Simulation summary

N2H4* dissociation to NH2NH* + H* on Cl/Mo(321) with 7.2 Cl atoms/nm², surface cell area 1.11 nm² | r2SCAN+rVV10//rev-vdW-DF2 (remark: the same calculation in rev-vdW-DF2 missed its lab check on clean surfaces' barriers; any barrier to entering the layer is left out) | Ea,app (from the gas-phase reactant) -1.31 eV
SiHCl3* → SiHCl2* + Cl* step on Si-terminated Mo3Si(110) at a CO precoverage of 3.0 nm⁻², surface cell area 1.35 nm² | RPBE//rev-vdW-DF2 (remark: any barrier to entering the layer is left out; DFT didn't follow the whole path) | Ea,app (from the gas-phase reactant) 0.50 eV
reaction Ru(dmpd)2* → Ru(CH3C(CH)CHC(CH2)CH3)(dmpd)* + H* on Ru(0001) precovered with 5.0 H per nm², 1.59 nm² cell, dmpd: 2,4-dimethylpentadienyl | r2SCAN+rVV10//rev-vdW-DF2 (remark: the same calculation in rev-vdW-DF2 missed its lab check on clean surfaces' barriers; the search may have missed a lower arrangement of the layer; any barrier to entering the layer is left out) | Ea,app (from the gas-phase reactant) -1.56 eV
the reaction CH3OH* → CH3O* + H* on Ir(111) precovered with 1.9 (EtCp) per nm², 1.61 nm² cell | optB88-vdW//rev-vdW-DF2 (remark: the same calculation in rev-vdW-DF2 missed its lab check on clean surfaces' barriers; any barrier to entering the layer is left out) | Ea,app (from the gas-phase reactant) 0.02 eV
reaction Ti(N(CH3)2)4* → Ti(CH3NCH2)(N(CH3)2)3* + H* on Si-terminated C54-TiSi2(111) precovered with 5.5 I per nm², surface cell area 1.82 nm² | rev-vdW-DF2 (remark: this method missed its lab check on clean surfaces' barriers; the barrier may be too high, as the path starts above the reactants' lowest state; any barrier to entering the layer is left out) | Ea,app (from the gas-phase reactant) 0.03 eV
dissociation of adsorbed HCOOH into adsorbed HCOO and H on CH2CHCH2-precovered Rh(211) (2.8 CH2CHCH2 per nm²), surface cell area 1.07 nm² | rev-vdW-DF2 (remark: this method missed its lab check on clean surfaces' barriers; any barrier to entering the layer is left out) | Ea,app (from the gas-phase reactant) -0.33 eV
reaction Ru(chd)(CO)3* → Ru(cyclo[CH2CHCHCHCHCH])(CO)3* + H* on Al-terminated RuAl(100) precovered with 14.9 Al per nm², 1.61 nm² cell, chd: 1,3-cyclohexadiene | r2SCAN+rVV10//rev-vdW-DF2 (remark: the same calculation in rev-vdW-DF2 missed its lab check on clean surfaces' barriers; the layer is metastable) | Ea,app (from the gas-phase reactant) 0.49 eV
reaction Cu(hfac)(cod)* → Cu(hfac)* + cod* on Al-terminated θ-CuAl2(001) precovered with 3.8 C2H5 per nm², 1.83 nm² cell, cod: 1,5-cyclooctadiene, hfac: hexafluoroacetylacetonate | rev-vdW-DF2 (remark: this method missed its lab check on clean surfaces' barriers; the surface itself rearranges; the layer rearranges into a higher form than its reference, and a lower one may exist; further bonds break past the saddle) | Ea,app (from the gas-phase reactant) -1.79 eV
reaction Al(CH3)2Cl* → Al(CH3)Cl* + CH3* on Al/Ni-terminated NiAl(110) precovered with 3.0 Me-amd per nm², 1.64 nm² cell, Me-amd: N,N'-dimethylacetamidinate | RPBE//rev-vdW-DF2 (remark: any barrier to entering the layer is left out) | Ea,app (from the gas-phase reactant) 3.14 eV
reaction SiH3Cl* → SiH2Cl* + H* on Si-terminated MnP-type RhSi(011) (axes b < a < c) precovered with 4.4 PF3 per nm², surface cell area 1.58 nm² | optB88-vdW//rev-vdW-DF2 (remark: the same calculation in rev-vdW-DF2 missed its lab check on clean surfaces' barriers; any barrier to entering the layer is left out) | Ea,app (from the gas-phase reactant) -0.14 eV
scission of surface-bound SiI3OCH(CH3)2 into surface-bound CH3CH(CH3)O and SiI3 on the Si/Ti termination of Ti5Si3(0001) | optB88-vdW//rev-vdW-DF2 (remark: the same calculation in rev-vdW-DF2 missed its lab check; the program warned about an electronic state; it probably has a faster way to split; further bonds break past the saddle) | Ea,app (from the gas-phase reactant) -2.85 eV
the reaction HI* → H* + I* on Si-terminated tetragonal WSi2(112) precovered with 14.5 O per nm², 1.24 nm² cell | rev-vdW-DF2 (remark: this method missed its lab check on clean surfaces' barriers; the layer has a lower arrangement that the search missed; the barrier may be too high, as the path starts above the reactants' lowest state; the surface itself rearranges; the layer rearranges into a higher form than its reference, and a lower one may exist; may include a further rebuilding of the surface) | Ea,app (from the gas-phase reactant) 1.58 eV
SiHCl3* ⟶ SiHCl2* + Cl* on a 7.6 nm⁻² Si-precovered, Si-terminated IrSi(011) surface (b < a < c), surface cell area 1.57 nm² | RPBE//rev-vdW-DF2 (remark: the saddle is mainly another motion than the bond's breaking) | Ea,app (from the gas-phase reactant) 0.80 eV
reaction SiH4* → SiH3* + H* on Si-terminated CoSi2(111) precovered with 2.7 Me-amd per nm², 1.49 nm² cell, Me-amd: N,N'-dimethylacetamidinate | optB88-vdW//rev-vdW-DF2 (remark: the same calculation in rev-vdW-DF2 missed its lab check on clean surfaces' barriers; the layer has a lower arrangement that the search missed; counts from the reactant's rearranged layer) | Ea,app (from the gas-phase reactant) 0.47 eV
reaction Al(iPr-amd)Cl2* → Al(iPr-amd)Cl* + Cl* on Al/Cu-terminated η2-CuAl(001) (axes b < c < a), iPr-amd: N,N'-diisopropylacetamidinate | RPBE//rev-vdW-DF2 (remark: the top lies below the separated reactants or products) | Ea,app (from the gas-phase reactant) 0.25 eV
splitting of chemisorbed MoCl4 into adsorbed MoCl3 and a chlorine adatom on Si-terminated Mo5Si3(110) | r2SCAN+rVV10//rev-vdW-DF2 (remark: the same calculation in rev-vdW-DF2 missed its lab check; the path may not begin at the reactant's pose; it probably has a faster way to split) | Ea,app (from the gas-phase reactant) -3.51 eV